First-principles data

Q: What does WC give for Fe2Ni [P-3m1] (+2% biaxial strain in the (0001) plane)?
A: The electronic DOS in a window of about ±0.2 eV centered on the Fermi energy is 1.066 states/eV per atom, the average Fermi velocity is 2.758 10⁵ m/s, the spin polarisation of the electronic states near the Fermi level is -67.67 % and the maximum local spin moment is 2.622 μB.

Q: What does optB88-vdW give for ordered Hf0.5Zr0.5NbN2 [Pmm2, no. 25]?
A: The electronic DOS in a window of about ±0.2 eV centered on the Fermi energy is 0.435 states/eV per atom.